1. MnMg2Se3 [Imm2, #44]: PET-OMat-S (machine-learned potential) Hill shear modulus 13.58 GPa, VRH Young's modulus 37.00 GPa, Poisson's ratio (Voigt–Reuss–Hill average) 0.362, polycrystalline longitudinal sound velocity 4.202 km s⁻¹, vt (polycrystal) 1.953 km s⁻¹, elastic Debye temperature θD 219.7 K
2. ScIr2Al [Fm-3m]: PET-MAD-S 1.6 (machine-learned potential) cell volume per atom 15.1 Å3/atom
3. Sn2PbBaO6 [Amm2, #38], biaxial ε∥ = +1%, (001) plane: GLLB-SC hole effective mass (harmonic mean over directions) 1.484 mₑ
4. In2Ca3O6 [I4/mmm, #139]: RS-DDH calculated Eg^dir 4.139 eV, median photon energy of the optical transitions 9.796 eV
5. MnTiF6 [Fm-3m]: SOGGA cell volume per atom 15.4 Å3/atom
6. GaPd6Ba2As [R-3m, #166]: GGA-PBEsol density of states within about 0.2 eV of the Fermi energy 0.325 states/eV per atom, Hill shear modulus 22.88 GPa, VRH Young's modulus 63.40 GPa, elastic stiffness c11 142.9 GPa, elastic stiffness c12 71.01 GPa, elastic stiffness c13 72.79 GPa
7. InHSe [P-1, #2]: rev-vdW-DF2 cell volume per atom 25.3 Å3/atom
8. COTe [R3m], at 1 GPa: HSE06+D3 cell volume per atom 25.8 Å3/atom
9. InPd7 [I4/mmm, #139], under 5 GPa: r²SCAN volumetric strain -2.632 %
10. Al4Ti [I4/m, #87]: r2SCAN+D3(BJ)-ATM+SOC calculated electronic band gap 0.00 eV
11. FePd5 [R32]: PET-OMat-S (machine-learned potential) elastic stiffness c44 40.73 GPa, Poisson's ratio (Voigt–Reuss–Hill average) 0.331, polycrystalline longitudinal sound velocity 4.189 km s⁻¹, vt (polycrystal) 2.104 km s⁻¹, elastic Debye temperature θD 285.8 K
12. Li4Au3 [Immm, #71]: GGA-PBEsol density of states within about 0.2 eV of the Fermi energy 0.266 states/eV per atom
13. Co4NbLu [F-43m, #216]: r²SCAN density of states within about 0.2 eV of the Fermi energy 1.239 states/eV per atom
14. CuAgIr4 [Amm2, #38], +2.4% uniaxial deformation along [010], cell otherwise fixed: HSE calculated electronic band gap 0.00 eV
15. Pd6Ta7 [R-3m, #166]: EAM (force field) elastic stiffness c44 26.86 GPa, Poisson's ratio (Voigt–Reuss–Hill average) 0.400, polycrystalline longitudinal sound velocity 4.219 km s⁻¹, vt (polycrystal) 1.722 km s⁻¹, elastic Debye temperature θD 223.8 K
16. Cr5Y3O12 [Ia-3d, #230]: GGA-PBEsol bulk modulus B0 161 GPa